Within r²SCAN, intermetallic Ni6ZnAl (P-6m2) is found to have an average Bader charge of Ni of -0.39 e, an average Bader charge of Zn of 0.33 e and an average Bader charge of Al of 1.99 e.
intermetallic In2Sn (C2/m) was studied in r²SCAN, where its average Bader charge of In equals 0.09 e and its average Bader charge of Sn equals -0.17 e.
Lu2Mo2C3 (C2/m) was studied in r²SCAN, where its average Bader charge of Lu equals 1.69 e, its average Bader charge of Mo equals 0.90 e and its average Bader charge of C equals -1.73 e.
Within r2SCAN+rVV10, TlGaSe2 (I4/mcm) is found to have an average Bader charge of Tl of 0.58 e, an average Bader charge of Ga of 1.07 e and an average Bader charge of Se of -0.82 e.
Within r²SCAN, calcium ruthenium gallium germanide (Ca3RuGa3Ge2) (P-62m) is found to have an average Bader charge of Ca of 1.33 e, an average Bader charge of Ru of -1.10 e, an average Bader charge of Ga of -0.08 e and an average Bader charge of Ge of -1.33 e.
nickel platinum silicide (Ni2PtSi) (Fmmm) was studied in r²SCAN, where its average Bader charge of Ni equals 0.03 e, its average Bader charge of Pt equals -0.99 e and its average Bader charge of Si equals 0.93 e.
Within r2SCAN+rVV10, C10H12Br7Mo3S8 (P-1) is found to have an average Bader charge of Mo of 0.95 e, an average Bader charge of C of -0.25 e, an average Bader charge of H of 0.08 e, an average Bader charge of S of 0.30 e and an average Bader charge of Br of -0.52 e.
intermetallic Ti5In2Ga (I4/mmm) was studied in r²SCAN, where its average Bader charge of Ti equals 0.66 e, its average Bader charge of In equals -0.84 e and its average Bader charge of Ga equals -1.60 e.